tetragonal C3W4 (space group I4/mmm), point defect N(C) (site 2 of 2), 1 in every 15 substituted by PET-OMat-S (machine-learned potential) => substitution energy E_sub -0.41 eV
HfTaNb2C4 (space group R3m), P substituting for C (next to 3 Hf and 3 Nb), 1 in 16 by DFT-HSE06 => near-Fermi-level density of states (DOS, window half-width ≈ 0.4 eV) 0.215 states/eV per atom
orthorhombic CuMgO4V (space group Cmcm), point defect Cl(O) (4-fold site), 1 in every 16 substituted by WC => total magnetization of the cell 1 μ_B, largest atomic spin magnetic moment 0.847 μ_B
AlPt13Pd2 (space group Amm2), middle pair by EAM (force field) => energy of the pair relative to the two isolated defects -0.031 eV